DFT results

At the DFT (PBEsol) level, intermetallic Cu3AuAg (C2/c) (remark: doubtful) shows an energy of mixing from Au4Ag and Cu4Ag in the Immm structure of -6.684 meV/atom.